Task: estimate the LDA result for GeSiCSn (space group Cm).
Answer: electronic density of states near the Fermi level (within about 0.2 eV) 0.279 states/eV per atom

Task: estimate the r2SCAN result for Ag3Cu3Sn2 (space group Pm, #6) (biaxially strained by -3% in the (001) plane).
Answer: electronic density of states near the Fermi level (within about 0.2 eV) 0.246 states/eV per atom

Task: estimate the AM05 result for Hf2Si2PI (space group P4mm, #99) (remark: doubtful).
Answer: electronic density of states near the Fermi level (within about 0.2 eV) 0.184 states/eV per atom

Task: estimate the optB88-vdW result for CoRh2 (space group Fm-3m).
Answer: electronic density of states near the Fermi level (within about 0.2 eV) 1.920 states/eV per atom, average v_F 2.069 10⁵ m/s, spin polarization P close to the Fermi level -1.97 % and maximum atom-resolved spin moment 1.746 μ_B

Task: estimate the rev-vdW-DF2 result for Ni3Cu3Sn2 (space group R3m, #160) (at a pressure of 20 GPa).
Answer: electronic density of states near the Fermi level (within about 0.2 eV) 0.401 states/eV per atom

Task: estimate the PBE result for Pb2FeNbO6 (space group P4/mmm) (-0.5% biaxial strain in the (100) plane).
Answer: electronic density of states near the Fermi level (within about 0.2 eV) 0.276 states/eV per atom, spin polarization P close to the Fermi level -46.48 %, maximum atom-resolved spin moment 3.442 μ_B, E(ε) − E(0) 0.649 meV per atom and mean in-plane stress σ_∥ (positive = tensile) -1.247 GPa
When unstrained PbFe0.5Nb0.5O3 (alloy, rhombohedral perovskite, R3) is measured, the ordered moment is 0.8 μB (polycrystal, for Fe, 77 K, neutron diffraction).

Q: What does r2SCAN+rVV10 give for CoNiSi2 (space group Pmn21, #31) (shear strain of +3.38% between the [001] and [010] directions)?
A: The electronic density of states near the Fermi level (within about 0.2 eV) is 0.301 states/eV per atom.

Q: What does PBE give for FeNiB2 (space group Amm2, #38) (under uniaxial strain of +1.5% in the [100] direction, other dimensions fixed)?
A: The electronic density of states near the Fermi level (within about 0.2 eV) is 0.395 states/eV per atom, the average v_F is 3.407 10⁵ m/s, the spin polarization P close to the Fermi level is 10.24 %, the maximum atom-resolved spin moment is 1.190 μ_B, the E(ε) − E(0) is 2.412 meV per atom and the stress along the uniaxial loading direction (positive for tension) is 6.347 GPa.

Task: estimate the PBEsol result for CoPd (space group Pm, #6) (shear strain of +4.5% between the [001] and [010] directions).
Answer: electronic density of states near the Fermi level (within about 0.2 eV) 1.032 states/eV per atom, spin polarization P close to the Fermi level -70.82 %, maximum atom-resolved spin moment 1.916 μ_B, E(ε) − E(0) 5.353 meV per atom and shearing stress (τ) 2.986 GPa
In experiments on unstrained CoPd (phase not stated), the ordered moment is 2 μB (for Co, neutron diffraction).

Q: What does r2SCAN+rVV10 give for Hf3Se2Te4 (space group P3m1, #156) (lattice fixed to that of Ti3Se2Te4)?
A: The electronic density of states near the Fermi level (within about 0.2 eV) is 0.283 states/eV per atom.

Q: What does PBEsol give for AuZn2 (space group I4/mmm, #139) (uniaxial [110] strain of +0.75%)?
A: The electronic density of states near the Fermi level (within about 0.2 eV) is 0.261 states/eV per atom, the average v_F is 11.98 10⁵ m/s and the stress along the uniaxial loading direction (positive for tension) is 0.856 GPa.

Q: What does RPBE give for SnV2CGe2 (space group P3m1, #156)?
A: The electronic density of states near the Fermi level (within about 0.2 eV) is 0.743 states/eV per atom.

Task: estimate the LDA result for YNi4Al (space group P-6m2, #187) (biaxially strained by +2% in the (10-10) plane).
Answer: electronic density of states near the Fermi level (within about 0.2 eV) 0.735 states/eV per atom

Q: What does PBEsol give for Re3B (space group Cmcm)?
A: The electronic density of states near the Fermi level (within about 0.2 eV) is 0.569 states/eV per atom.

Q: What does r2SCAN+rVV10 give for WCr3Al2C2 (space group P3m1, #156)?
A: The electronic density of states near the Fermi level (within about 0.2 eV) is 0.692 states/eV per atom.

Task: estimate the r2SCAN result for CsCl-type ruthenium monosilicide (space group Pm-3m, #221) (under uniaxial strain of -4.5% in the [001] direction, other dimensions fixed) (remark: doubtful).
Answer: electronic density of states near the Fermi level (within about 0.2 eV) 0.099 states/eV per atom

Q: What does PBE+D3 give for Ag5CuSn2 (space group Pmm2, #25) (shear strain of +4.5% between the [010] and [100] directions)?
A: The electronic density of states near the Fermi level (within about 0.2 eV) is 0.287 states/eV per atom.

Task: estimate the r2SCAN+rVV10 result for CdMgO2 (space group P4/nmm).
Answer: electronic density of states near the Fermi level (within about 0.2 eV) 0.092 states/eV per atom

Task: estimate the PBE result for Sc2YN3 (space group I4/mmm, #139) (lattice fixed to that of Sc2InN3).
Answer: electronic density of states near the Fermi level (within about 0.2 eV) 0.024 states/eV per atom

Q: What does PBEsol give for Co4Pd (space group Immm, #71)?
A: The electronic density of states near the Fermi level (within about 0.2 eV) is 1.111 states/eV per atom, the spin polarization P close to the Fermi level is -73.09 % and the maximum atom-resolved spin moment is 1.823 μ_B.

Task: estimate the LDA result for manganese monotelluride (space group P63/mmc, #194) (at a pressure of 2 GPa) (remark: doubtful).
Answer: electronic density of states near the Fermi level (within about 0.2 eV) 0.315 states/eV per atom

Q: What does PBE give for tungsten mononitride (space group P63mc, #186)?
A: The electronic density of states near the Fermi level (within about 0.2 eV) is 0.696 states/eV per atom.

Task: estimate the PBEsol result for a sheet of In2STe2.
Answer: electronic density of states near the Fermi level (within about 0.2 eV) 0.305 states/eV per atom

Task: estimate the PBE result for C15 Laves phase BaPd2 (space group Fd-3m, #227) (remark: doubtful).
Answer: electronic density of states near the Fermi level (within about 0.2 eV) 0.235 states/eV per atom